{"formula": "bilayer of GaSe-type Ga2SSe (Se-Ga-Ga-S from the bottom) on ZrS2 in AbC CbbC stacking", "case": "stacking sequence read from the bottom up, capital letters denote anions, lattice-matched by strain", "xc": "optB86b-vdW", "remark": "not checked against measurements; sensitive to the choice of valence shells", "energy relative to AbC AccA stacking [meV per unit cell]": 69.15, "distance from the top atomic plane of the lower layer to the bottom atomic plane of the upper layer [angstrom]": 3.604}
{"formula": "a bilayer of GaSe-type Ga2SeTe (Te-Ga-Ga-Se from the bottom) on ZrSe2 with its upper layer shifted 1/6 of the cell's long diagonal from AbC CbbC stacking", "case": "sites lettered from the bottom, anions in capitals, strained to a common lattice, AbC AccA is at 1/3", "xc": "r²SCAN+rVV10", "remark": "not checked against measurements; rough, as the gap is nearly or fully closed", "energy relative to AbC AccA stacking [meV per unit cell]": 50.48, "distance from the top atomic plane of the lower layer to the bottom atomic plane of the upper layer [angstrom]": 3.667, "out-of-plane potential difference (top minus bottom, in vacuum) [mV]": -165.8}
{"formula": "a bilayer of GaSe-type GaInSe2 (Se-Ga-In-Se from the bottom) on ZrSe2 in AbC BaaB stacking", "case": "sites lettered from the bottom, anions in capitals, strained to a common lattice", "xc": "DFT-LDA", "remark": "not checked against measurements", "energy relative to AbC AccA stacking [meV per unit cell]": 23.08, "distance from the top atomic plane of the lower layer to the bottom atomic plane of the upper layer [angstrom]": 3.036, "out-of-plane potential difference (top minus bottom, in vacuum) [mV]": -328.6, "interlayer shear mode of rigid layers [cm-1]": 10.8, "ω_LBM (rigid layers) [cm-1]": 27.5}